First-principles data

* Y3Rh7As4 in C2/m, No. 12: r2SCAN volume 16.8 Å³ per atom
* FeSn4 in P4/mmm, No. 123, no spin: r2SCAN volume 22.7 Å³ per atom
* Cu2CdSiSeS3 in Pmn21: r2SCAN volume 19.8 Å³ per atom
* Ba3Ir(CN)3 in P63/m, No. 176: HSE06 volume 21.4 Å³ per atom
* LuGa(BO3)2 in R-3, No. 148: HSE06 volume 9.9 Å³ per atom
* Ti3CBi in Pm-3m, No. 221: r²SCAN+rVV10 volume 15.7 Å³ per atom
* RbTaSBr4 in C2, No. 5: HSE06+D3 volume 29.5 Å³ per atom
* Ga7SbP8Se32 in I222, No. 23: optB86b-vdW volume 27.7 Å³ per atom